Ta2Nb2MoP5 (No. 187), neutral Ta self-interstitial, 30-atom simulation cell
functional: r²SCAN+SOC
density of states N(E) averaged over approximately E_F ± 0.4 eV: 0.356 states/eV per atom

Ti3AlC2 (No. 194), Ge at the C position, 1-in-16 replacement
functional: HSE06
density of states N(E) averaged over approximately E_F ± 0.4 eV: 0.238 states/eV per atom